{"formula": "tetragonal P42/nmc ZrO2 with V substituting 3.12% of the cation sites and N substituting 1.56% of the anion sites", "case": "stress-free, Zr31VO63N SQS supercell, one configuration", "xc": "DFT-r2SCAN", "remark": "not checked against measurements", "shortest pseudocubic lattice parameter [Å]": 5.089, "second-longest pseudocubic lattice parameter [Å]": 5.089, "longest cell edge in the pseudocubic setting [Å]": 5.228}
{"formula": "hafnium oxide HfO2", "sg": "No. 29", "case": "O_i center, total spin moment of 1 μB in the +1 charge state and 0 μB in the 0 charge state", "xc": "DFT-HSE06", "remark": "one charge is never the lowest (negative U); such values missed their lab check", "ΔE_rel at q = +1, initial geometry q = 0 [eV]": 1.06, "mean number of phonons emitted (Huang–Rhys factor) on relaxing in charge state +1 from the charge 0 geometry": 31, "effective mode energy in charge state +1, one-dimensional +1/0 configuration coordinate [meV]": 28, "ΔE_rel at q = 0, initial geometry q = +1 [eV]": 1.35, "mean number of phonons emitted (Huang–Rhys factor) on relaxing in charge state 0 from the charge +1 geometry": 39, "effective mode energy in charge state 0, one-dimensional +1/0 configuration coordinate [meV]": 30}
{"formula": "Ni(CO)3 on Ni(111)", "xc": "RPBE//rev-vdW-DF2", "remark": "the same calculation in rev-vdW-DF2 missed its lab check; some starts fell apart, so it may be short-lived", "energy of formation from Ni(s), CH4(g), H2O(g) and H2(g) [eV]": 5.20}
{"formula": "interstitial hydrogen close to the interface of m-ZrO2(001) with amorphous SiO2", "case": "distance to interface 2 = 6.8 Å, in a-SiO2, CN(O) = 1 at q = +1, CN(Si) = 1 at q = -1", "xc": "DFT-r2SCAN", "remark": "one site in one model; a metastable level in HSE06; the same calculation in HSE06 missed its lab check", "CTL (0/-1) relative to the m-ZrO2 VBM [eV]": 2.95}
{"formula": "thermal ALD of Mo on Mo(111) from MoOCl4, then O2", "case": "doses: 10 Pa for 2 s then 100 Pa for 10 s, with 5 s purges", "xc": "a mean-field microkinetic model on optB88-vdW//rev-vdW-DF2 (worse than guessing on published processes)", "remark": "this model missed its lab check; a real surface may go on oxidising; saturation is unsure, as dense layers rebuild the surface; no growth of Mo, with solid MoO2 favoured; that may be false, as this functional puts deposition too far uphill", "net GPC (Mo, 400 °C) [atoms/nm²]": -0.015}
{"formula": "cassiterite (SnO2)", "case": "Cu_Sn center, charge state -1, 2 unpaired electrons, free-carrier scattering neglected, defect concentration 1 × 10²⁰ cm⁻³", "xc": "HSE06 (partly with r²SCAN force constants) + T-matrix and Boltzmann transport", "remark": "the same calculation in r2SCAN missed its lab check on dopants that give free carriers; leaves out scattering by the defect's spin or reorientation", "mode-averaged phonon scattering rate at 1.5 THz due solely to defect-induced mass disorder [ns⁻¹]": 0.16, "mode-averaged phonon scattering rate at 2 THz due solely to defect-induced mass disorder [ns⁻¹]": 0.56, "mode-averaged phonon scattering rate at 3 THz due solely to defect-induced mass disorder [ns⁻¹]": 3.6, "mode-averaged phonon scattering rate at 4 THz due solely to defect-induced mass disorder [ns⁻¹]": 19, "mode-averaged phonon scattering rate at 6 THz due solely to defect-induced mass disorder [ns⁻¹]": 36, "mode-averaged phonon scattering rate at 8 THz due solely to defect-induced mass disorder [ns⁻¹]": 26}
{"formula": "strontium and tantalum co-doped Hf0.5Zr0.5O2, monoclinic P21/c polymorph, 6.25% and 12.5% of cation sites respectively", "case": "stress-free, Hf13Zr13Ta4Sr2O64 SQS supercell, one configuration", "xc": "DFT (LDA)", "one third of the trace of the static dielectric tensor at fixed strain": 19.5, "smallest principal component of the clamped static dielectric tensor": 15.6, "middle eigenvalue of the static dielectric tensor at fixed strain": 20.5, "largest principal static εr at constant strain": 22.3}
{"formula": "amorphous oxide with a metal composition of In:Ga:Zn = 2:1:3", "case": "In atom (bonded to 5 O and 1 H; to 6 O without the defect; 2.06 Å from the defect) at an O vacancy holding two H (charge 0; as two H on metals; the missing O was bonded to 4 In; nearest metals In at 2.2 Å, In at 2.3 Å, In at 2.4 Å, In at 2.8 Å and Zn at 3.0 Å)", "xc": "LAK on r²SCAN geometries", "remark": "such values missed their lab check, which had only other elements; a learned potential made the glass", "QCC C_Q for In-115 [MHz]": -237}
{"formula": "a Si vacancy with added 4 H near the interface of Si4O5N2 on Si(001)", "case": "1.0 Å into the Si from interface 1", "xc": "DFT-HSE06", "remark": "one site in one model", "total spin moment in charge state 0 [μ_B]": 0.00}
{"formula": "(0001) face of wurtzite-structure ZnO after hydroxylation, carrying 5.6 OH bridges per nm²", "case": "surface Zn atom (bonded to 4 O; 1.2 Å below the adsorbate-free surface's top heavy atom; one of 2 alike) beside the adsorbed product of the step O-H* + O-InMe2* → (O)2InMe* + CH4 (earlier: InMe3 binds at O-H and loses Me as CH4), at a coverage of 0.92/nm²", "xc": "r²SCAN on r²SCAN+rVV10 geometries", "remark": "the slab has an unscreened polarization field; the product may have lower forms", "Zn Bader charge (ground state) [e]": 1.29, "Bader charge of Zn with the core hole (hole charge included) [e]": 1.83, "range of initial-state Zn 2p3/2 core-level shifts among like atoms (max − min) [eV]": 0.09}
{"formula": "m-phase Hf0.5Zr0.5O2 (P21/c) with a cerium content of 12.5% of all cations", "case": "epitaxially strained to the (001) plane of the polar phase at -2% biaxial strain, in its own lowest-energy orientation, single Hf14Zr14Ce4O64 SQS", "xc": "HSE06 on r²SCAN+rVV10 geometries", "remark": "not checked against measurements; the monoclinic phase is strongly distorted", "relative energy with respect to the ferroelectric Pca2_1 film [meV per formula unit]": -32.1}
{"formula": "AlN(10-10), otherwise clean", "case": "reaction C2H5* + H* → C2H6(g) (recombinative desorption) at two top atoms that face each other across a trough (Al-C2H5 and N-H), 1.23 nm² supercell", "xc": "r²SCAN+rVV10", "Δμz per cell (z outward, surface after the step minus surface before, any gaseous product removed) [e Å]": 0.07}
{"formula": "Sc-Al compound ScAl", "sg": "No. 221", "case": "Ga solute, rich limits from the elemental reference phases or the onset of spontaneous vacancy formation, neglecting secondary compound phases", "xc": "optB86b-vdW on r²SCAN geometries", "remark": "the same calculation in r2SCAN missed its lab check; this route is in doubt", "activation energy for Sc-vacancy-mediated diffusion at equilibrium under Sc-rich conditions, referenced to the most stable site [eV]": 4.35, "equilibrium Ea for Al-vacancy-assisted diffusion from the ground-state site, Sc-rich [eV]": 2.91, "equilibrium Ea for Sc-vacancy-assisted diffusion from the ground-state site, Al-rich [eV]": 1.50, "activation energy for Al-vacancy-mediated diffusion at equilibrium under Al-rich conditions, referenced to the most stable site [eV]": 3.86}
{"formula": "•Ga≡As3 defect near the Al2O3/In0.5Ga0.5As(110) interface", "case": "0.8 Å into the In0.5Ga0.5As from interface 2, the lower (110) face of In0.5Ga0.5As against Al2O3, total charge 0, reaction: Ga• + H2 → Ga-H + H", "xc": "HISS", "remark": "one path at one site in one model; may include a change elsewhere in the stack; not checked against measurements", "reaction energy ΔEr with non-interacting reactants and non-interacting products [eV]": 1.40}
{"formula": "H-free a-SiO_xC_y with 9 at.% C (cell composition Si42C10O64)", "case": "reaction Si-O + H2S → Si-SH + H-O of one molecule with one Si-O bond, for one representative 1.66 Å Si–O bond, attacked Si coordinated by 3 O and 1 C, leaving O by 2 Si, Si–O–Si angle 129°", "xc": "rev-vdW-DF2 on r²SCAN+rVV10 geometries", "remark": "the same calculation in r2SCAN+rVV10 missed its lab check on reaction energies; the glass is a bond-switching model; other bonds change too", "ΔrE relative to the infinitely separated molecule and glass, negative if exoergic [eV]": 1.83}
{"formula": "Zr substituting for Al at the Σ5 (210)[001] symmetric tilt grain boundary in CsCl-type NiAl", "case": "one Zr per 0.37 nm² of grain boundary, 0 K tensile test along the boundary normal without Poisson contraction, 88-site bicrystal, smallest width 5.7 Å, boundary separation 14 Å, strain referenced to the pristine bicrystal length, tensile positive", "xc": "RPBE", "remark": "not fully relaxed", "normal traction at 15% strain [GPa]": 10.3}